Simulation summary

With r²SCAN, we obtain for TiIrCu2 in Pnma an average volume per atom of 13.2 Å³/atom.
Calculations on HfBiCl7 in Pmc2_1, orthorhombic with rev-vdW-DF2 yield a net spin moment of 0.00 μB/atom.
With HSE, we obtain for K2SrTc2O5F2 in I4/mmm a max. atomic moment of 1.53 μB, a magnetization of 0.00 T and a magnetic energy difference ΔE = E_other − E_FM (lowest-energy other order) of -395 meV per magnetic atom.
Calculations on MoFeBiYO7 in Cc, monoclinic with r²SCAN+rVV10 yield a net spin moment of 0.00 μB/atom.
Calculations on Ga5Ge3 in Pm, monoclinic with r²SCAN yield an average volume per atom of 20.9 Å³/atom.
Calculations on Sc3HfIrPt3BiSb3 in R3m with GGA-PBEsol yield an elastic shear modulus of 59 GPa and a Young's modulus (Y) of 153 GPa.
With r²SCAN, we obtain for AlInZn3N4 in Pnma, orthorhombic a net spin moment of 0.00 μB/atom.
Calculations on V2Sc2Ba3P2O5 in I4/mmm, tetragonal with r²SCAN yield a formation energy per atom of -2.58 eV per atom.
Calculations on HfAlBO5 in P2_1/c, monoclinic with r²SCAN yield a calculated direct band gap of 5.89 eV.
Calculations on krypton difluoride in P2_12_12_1, orthorhombic with r²SCAN+rVV10 yield an average volume per atom of 19.5 Å³/atom.
Calculations on HgNaAs in P2_1/m, monoclinic with r²SCAN+rVV10 yield a bulk modulus B of 21 GPa.
Calculations on Fr3TeO3I in P3, trigonal with r²SCANh yield a formation energy per atom of -1.55 eV per atom.
Calculations on Ga2InMn4Hf2C3 in Cmcm, orthorhombic with r²SCAN yield an average volume per atom of 13.3 Å³/atom.
With r²SCAN+rVV10, we obtain for AgInO5As in P2_1/m, monoclinic a calculated direct band gap of 0.32 eV.
With r²SCAN+rVV10, we obtain for AuHgBr3 in Cm, monoclinic a theoretical density of 7.20 g/cm³, an E_hull (compound itself excluded from the hull) of 78 meV/atom and an energy of cohesion of 2.09 eV per atom.
With r²SCAN+rVV10, we obtain for Fr4SrCdTe4 in I222 an average volume per atom of 49.5 Å³/atom.
With r²SCAN, we obtain for Ba4BiFe5O13 in P63mc a theoretical density of 5.96 g/cm³, an E_hull (compound itself excluded from the hull) of 70 meV/atom and an energy of cohesion of 5.20 eV per atom.
With r²SCAN+U, we obtain for Rh2GaFeO6 in P-6m2, hexagonal a max. atomic moment of 3.69 μB, a magnetization of 0.00 T and a magnetic energy difference ΔE = E_other − E_FM (lowest-energy other order) of -279 meV per magnetic atom.
With r²SCAN, we obtain for a (3 1 2)-oriented Tc4W surface in I4/m, tetragonal a surface energy γ of 2.84 J/m2.
With r²SCAN+rVV10, we obtain for a (0 0 1)-oriented VPo2 surface in C2/m, monoclinic a WF of 4.74 eV.
With r²SCAN, we obtain for TiGe2N4 in P-3m1, trigonal a formation energy per atom of -0.62 eV per atom.
Calculations on Zn3Co2 in I4/mmm, tetragonal with r²SCAN+rVV10 yield a theoretical density of 8.47 g/cm³, an E_hull (compound itself excluded from the hull) of 78 meV/atom, an energy of cohesion of 3.00 eV per atom and a D(E_F) of 0.32 per eV per atom.
Calculations on Sr2P in R-3m with r²SCAN (remark: the magnetic order is undecided) yield a net spin moment of 0.26 μB/atom.
With r²SCAN+rVV10, we obtain for InAuMgSe2 in P2_1/m, monoclinic a theoretical density of 7.34 g/cm³, an E_hull (compound itself excluded from the hull) of 44 meV/atom, an energy of cohesion of 3.55 eV per atom and a D(E_F) of 0.09 per eV per atom.